First-principles data

DFT (r2SCAN) gives K3W4O13 (I4/mmm) a density ρ of 6.87 g/cm3, a decomposition energy (negative if stable) of 59 meV per atom, a cohesion energy of 5.89 eV per atom and a DOS at EF of 0.06 per eV per atom. DFT (PBEsol) predicts that HfMoTe2S2 (P3m1) has a density ρ of 6.83 g/cm3 and a DOS at EF of 0.17 per eV per atom. r2SCAN+rVV10 predicts that CsSiIO6 (P312) has a density ρ of 4.53 g/cm3, a decomposition energy (negative if stable) of 87 meV per atom and a cohesion energy of 4.23 eV per atom. DFT (r2SCAN) gives Na2FeCrS4 (P2/m) a density ρ of 3.24 g/cm3 and a cohesion energy of 3.81 eV per atom. DFT (r2SCAN) gives CuAuI2 (Cmme) a density ρ of 6.86 g/cm3, a decomposition energy (negative if stable) of 37 meV per atom and a cohesion energy of 2.59 eV per atom. r2SCAN+rVV10 gives RuIrF6 (R-3) a density ρ of 7.14 g/cm3 and a cohesion energy of 4.16 eV per atom. DFT (r2SCAN) gives Mn2FeIr5B2 (P4/mbm) a density ρ of 15.05 g/cm3, a decomposition energy (negative if stable) of -54 meV per atom, a cohesion energy of 6.30 eV per atom and a DOS at EF of 0.35 per eV per atom. r2SCAN+rVV10 gives BaPdS2 (Cmcm) a density ρ of 5.05 g/cm3 and a cohesion energy of 4.65 eV per atom. r2SCAN+U predicts that LiMn2FeO4 (I-42m) has a density ρ of 4.04 g/cm3. DFT (r2SCAN) predicts that NbFe3Al6 (P4mm) has a density ρ of 5.26 g/cm3, a cohesion energy of 4.42 eV per atom and a DOS at EF of 0.061 per eV per atom. r2SCAN+rVV10 gives RuOF3 (Cmc21) a density ρ of 4.08 g/cm3 and a cohesion energy of 4.11 eV per atom. r2SCAN+U+rVV10 predicts that KLaFeO3Br (P4/nmm) has a density ρ of 4.80 g/cm3 and a decomposition energy (negative if stable) of 231 meV per atom.